- Zn$_3$CdMg$_2$O$_6$ (space group P3m1, trigonal), +3% biaxial strain parallel to (0001): DFT-PBE lattice constant a 3.441 Å, lattice constant c 15.66 Å, density 4.686 g/cm³, mean distance to the nearest neighbour 2.022 Å, shortest distance from Cd to its first shell of neighbours 2.165 Å, longest distance from Cd to its first shell of neighbours 2.289 Å